Calculated properties

[a mean-field microkinetic model on RPBE//rev-vdW-DF2 (worse than guessing on published processes)] thermal ALD of Ru on Ru(0001) from Ru(CH3)Cp(CO)2, then N2O, doses: 10 Pa for 2 s then 100 Pa for 10 s, with 5 s purges (remark: this model missed its lab check; the model has no sink for the precursor's carbon, so any that stays limits growth; no sign that the precursor is stable): upper edge of the ALD window within the scanned range of 50 to 400 °C = 400 °C